r2SCAN gives the (111) surface of Ti6AgAu intermetallic [Pm-3] a surface energy of 2.17 J/m².

r2SCAN gives the (211) surface of cubic PbTiO3 a surface energy of 0.85 J/m².

r2SCAN gives the (111) surface of yttrium boride (YB6) [Pm-3m] a surface energy of 1.42 J/m².

PBE predicts that the (110) surface of cubic ReO3 has a surface energy of 0.76 J/m².

r2SCAN gives the (100) surface of ScMgIn [Cmmm] a surface energy of 1.13 J/m².

r2SCAN predicts that the (221) surface of Cu3Au-type TiIr3 has a surface energy of 2.98 J/m².

r2SCAN predicts that the (100) surface of LuIr2 [Fd-3m] has a surface energy of 2.18 J/m².

r2SCAN predicts that the (10-12) surface of tantalum gallium carbide (Ta4GaC3) [P3m1] has a surface energy of 1.98 J/m².

r2SCAN gives the (211) surface of Zr6AgAu intermetallic [Pm-3] a surface energy of 1.76 J/m².

r2SCAN gives the (100) surface of ScNbOs2 [Fm-3m] a surface energy of 3.04 J/m².

r2SCAN gives the (20-21) surface of α-quartz BeF2 [P3121] a surface energy of 0.82 J/m².

r²SCAN+D4 predicts that the (001) surface of ThNCl [P4/nmm] has a surface energy of 0.36 J/m².

r2SCAN gives the (010) surface of LaMgAl [Imma] a surface energy of 1.07 J/m².

r2SCAN gives the (101) surface of nickel rhodium phosphide (NiRhP) [P4/nmm] (spin-restricted) a surface energy of 1.82 J/m².

r2SCAN gives the (0001) surface of Ta4Ga3C3 [P-3m1] a surface energy of 0.51 J/m².

r2SCAN predicts that the (100) surface of LaRh3B [Pm-3m] has a surface energy of 1.92 J/m².

r2SCAN predicts that the (0001) surface of LiNdSeS [R3m] has a surface energy of 0.32 J/m².

r2SCAN gives the (10-10) surface of molybdenum osmium boride (MoOs2B) [P-6m2] a surface energy of 3.10 J/m².

r2SCAN gives the (211) surface of B2 YCu a surface energy of 1.26 J/m².

r2SCAN predicts that the (110) surface of B2 YIn [Pm-3m] has a surface energy of 0.93 J/m².

r2SCAN gives the (210) surface of beta′-CuZn a surface energy of 1.55 J/m².

r2SCAN predicts that the (013) surface of NbNiIr intermetallic [Imm2] (spin-restricted) has a surface energy of 2.46 J/m².

r2SCAN gives the (111) surface of Sc2NiRh intermetallic [Fm-3m] (spin-restricted) a surface energy of 1.62 J/m².

r2SCAN predicts that the (0001) surface of YCu2 intermetallic [P6/mmm] has a surface energy of 1.34 J/m².